Computed values

Formula  Space group  Functional  Relative energy vs. the P63mc polymorph [meV atom⁻¹]
zinc-blende ZnS  F-43m  PBEsol  -1.36